Task: estimate the Quantum ESPRESSO (PBE, equivalent core) result for H–Si–CH2–Si–Br dimers at +1% strain.
Answer: Si 2p CLS (right atom) 0.90 eV

Task: estimate the r2SCAN ΔSCF with a full core hole result for a surface with Cl-Si-O-Si(O)-OCH3 dimer units.
Answer: Si 2p CLS (right atom) 1.98 eV

Q: What does Quantum ESPRESSO (PBE, equivalent core) give for the F–Si(O)(O)–S–Si–OH dimer under −0.5% strain?
A: The Si 2p CLS (right atom) is 1.44 eV.

Q: What does VASP (PBE, half hole) give for the NH-bridged silicon dimer terminated by H3C (left) and F (right)?
A: The Si 2p CLS (right atom) is 1.59 eV.

Task: estimate the VASP (PBE, initial state) result for the H-Si(O)-O-Si-SH surface dimer.
Answer: Si 2p CLS (right atom) 0.84 eV

Q: What does Quantum ESPRESSO (PBE, equivalent core) give for a surface of H–Si–Si(O)–CH3 dimers strained by −0.5%?
A: The Si 2p CLS (right atom) is 0.76 eV.

Task: estimate the VASP (PBE, half hole) result for a surface with HCC–Si(NH)–S–Si–Cl dimers at a strain of −1%.
Answer: Si 2p CLS (right atom) 1.22 eV

Task: estimate the VASP (PBE, half hole) result for the silicon dimer with bridging oxygen, capped with hydrogen on the left and OCH3 on the right.
Answer: Si 2p CLS (right atom) 1.62 eV

Task: estimate the VASP (PBE, half hole) result for F–Si(O)–CH2–Si–Br dimers at +1% strain.
Answer: Si 2p CLS (right atom) 0.91 eV

Q: What does VASP (PBE, initial state) give for the +1% strained Br–Si(O)–O–Si–H surface dimer?
A: The Si 2p CLS (right atom) is 0.38 eV.

Q: What does VASP (PBE, half hole) give for the ClSi–Si(CH3) dimer structure?
A: The Si 2p CLS (right atom) is 0.27 eV.

Task: estimate the Quantum ESPRESSO (PBE, equivalent core) result for the H-Si-CH2-Si-SH dimer configuration subjected to a strain of +1%.
Answer: Si 2p CLS (right atom) 0.89 eV

Task: estimate the Quantum ESPRESSO (PBE, equivalent core) result for the F–Si(O)–O–Si–NH2 dimer under +2% strain.
Answer: Si 2p CLS (right atom) 1.48 eV

Q: What does Quantum ESPRESSO (PBE, equivalent core) give for the silicon dimer with one chlorine atom bonded to each end?
A: The Si 2p CLS (right atom) is 0.72 eV.

Task: estimate the Quantum ESPRESSO (PBE, equivalent core) result for the Si dimer terminated by Br on the left atom and Cl on the right at a strain of +1.5%.
Answer: Si 2p CLS (right atom) 0.67 eV

Q: What does Quantum ESPRESSO (PBE, equivalent core) give for a surface with HO–Si(O)(O)–O–Si–Cl dimers at a strain of +1%?
A: The Si 2p CLS (right atom) is 1.77 eV.

Task: estimate the r2SCAN ΔSCF with a full core hole result for the F–Si(NH)–NH–Si–F dimer at a strain of +0.5%.
Answer: Si 2p CLS (right atom) 1.68 eV

Q: What does VASP (PBE, half hole) give for the NH-bridged Si dimer with Br on the left atom and H on the right?
A: The Si 2p CLS (right atom) is 0.65 eV.

Task: estimate the VASP (PBE, half hole) result for the H–Si–Si–Cl dimer with O inserted into the dimer bond (+1% applied strain).
Answer: Si 2p CLS (right atom) 1.74 eV

Task: estimate the VASP (PBE, initial state) result for a surface with H3C–Si(O)(O)–O–Si–H dimers at a strain of −1.5%.
Answer: Si 2p CLS (right atom) 0.49 eV

Task: estimate the Quantum ESPRESSO (PBE, equivalent core) result for H3C–Si(O)–S–Si–OH dimers at +1.5% strain.
Answer: Si 2p CLS (right atom) 1.36 eV

Task: estimate the VASP (PBE, half hole) result for the NC–Si(O)–O–Si–OH surface dimer.
Answer: Si 2p CLS (right atom) 1.60 eV

Q: What does Quantum ESPRESSO (PBE, equivalent core) give for the dimerized H3C–Si(O)–Si–CH3 surface strained by +0.72%?
A: The Si 2p CLS (right atom) is 0.12 eV.

Task: estimate the r2SCAN ΔSCF with a full core hole result for the silicon dimer capped by H2P (left) and F (right).
Answer: Si 2p CLS (right atom) 0.99 eV

Task: estimate the r2SCAN ΔSCF with a full core hole result for the NH-bridged silicon dimer terminated by H2N (left) and F (right).
Answer: Si 2p CLS (right atom) 1.63 eV

Task: estimate the VASP (PBE, half hole) result for HS–Si–Si(CH2)–CH3 dimers at +2% strain.
Answer: Si 2p CLS (right atom) 0.03 eV

Task: estimate the VASP (PBE, half hole) result for the NC–Si–Si(NH)–CH3 dimer-terminated surface.
Answer: Si 2p CLS (right atom) 0.47 eV